DFT results

crystal, symmetry, case, method, remark, result
ordered Sn0.5Ge0.5O2, "Cmmm, #65", uniaxial strain ε = +3% along [001], rigid-ion Morse (force field), -, "energy relative to the unstrained structure 10.34 meV/atom; σ (uniaxial, tension positive) 10.20 GPa"
ordered Ge0.25Si0.75, "R3m, #160", -1% equibiaxial strain in (0001), Tersoff (force field), -, energy relative to the unstrained structure 2.717 meV/atom; half-trace of the in-plane stress tensor (compression negative) -2.134 GPa
ZnSnO3, "R3m, #160", +2.4% equibiaxial strain in (0001), PET-MAD-S 1.6+D3(BJ) (machine-learned potential), -, energy relative to the unstrained structure 9.649 meV/atom; half-trace of the in-plane stress tensor (compression negative) 5.616 GPa
ZrSnSe4, "I-4, #82", "+4.5% equibiaxial strain in (110), other strain components zero", PBEsol, -, energy relative to the unstrained structure 11.75 meV/atom; half-trace of the in-plane stress tensor (compression negative) 1.386 GPa
Ga4AsPSb2, "P-4m2, #115", +3.38% [110]/[001] shear strain, MACE-MPA-0+D3(BJ) (machine-learned potential), -, energy relative to the unstrained structure 4.018 meV/atom; shear stress τ 1.526 GPa
Fe7Co5Ni2, "Cmmm, #65", +2.25% [100]/[001] shear strain, MEAM (force field), -, energy relative to the unstrained structure 2.715 meV/atom; shear stress τ 3.321 GPa
Si2CGe, R3m, +1% biaxial strain in the (0001) plane, PBE, doubtful, energy relative to the unstrained structure 1.242 meV/atom
SnSi3Ge4, P-4m2, +0.8% uniaxial strain along [001], PBE, -, "energy relative to the unstrained structure 0.428 meV/atom; σ (uniaxial, tension positive) 0.732 GPa"
Ag5CuGaSn, "Pmm2, #25", uniaxial strain ε = +0.75% along [100], CHGNet 0.3.0 (machine-learned potential), -, "energy relative to the unstrained structure 0.078 meV/atom; σ (uniaxial, tension positive) 0.175 GPa"
ω-WB2, -, -2.4% equibiaxial strain in (10-10), PET-OMat-S (machine-learned potential), -, energy relative to the unstrained structure 25.80 meV/atom; half-trace of the in-plane stress tensor (compression negative) -19.14 GPa
orthorhombic Co2P, -, uniaxial strain ε = -2.25% along [001], SevenNet-0 (machine-learned potential), -, "energy relative to the unstrained structure 3.061 meV/atom; σ (uniaxial, tension positive) -4.132 GPa"
ordered GeS0.5Se1.5, "C2, #5", "uniaxially strained by +1.6% along [001], zero transverse strain", r²SCAN, -, "energy relative to the unstrained structure 0.877 meV/atom; σ (uniaxial, tension positive) 0.636 GPa"